Within Stillinger-Weber (force field), Zn4Te3Se (space group P-43m) is found to have a volume per atom of 26.9 Å3/atom.
half-Heusler HfNiSi (+1.5% (001) biaxial strain) was studied in PBEsol, where its volume per atom equals 15.9 Å3/atom.
Within rigid-ion Morse (force field), MgZnO2 (space group P3m1) (-1% biaxial strain in the (0001) plane) is found to have a volume per atom of 11.8 Å3/atom.
Within PBE+D3(BJ), Ba2CdSnH8 (space group P4mm) is found to have a volume per atom of 14.2 Å3/atom.